Computed values

Q: What does r²SCAN+rVV10//rev-vdW-DF2 give for F–P bond scission of PF* to F* + P* over the Si termination of Mo5Si3(110) (remark: the same calculation in rev-vdW-DF2 missed its lab check)?
A: The activation barrier from the adsorbed reactant is 0.23 eV.